formula & functional & remark & log10 of the forward rate constant in s⁻¹ (200 °C) & log10 of the forward rate constant in s⁻¹ (300 °C) & log10 of the forward rate constant in s⁻¹ (400 °C) & log10 of the reaction probability per collision from the gas (300 °C) \\
\hline
the reaction TiCpCl3* → Ti(cyclo[CCHCHCHCH])Cl3* + H* on Si/Ti-terminated C54-TiSi2(131) (axes a < b < c) & harmonic transition-state theory on RPBE//rev-vdW-DF2 & the barrier may be too low, as DFT didn't follow the whole path; a much lower path may exist; it probably has a faster way to split & -1.3 & 1.1 & 2.7 & -9.4 \\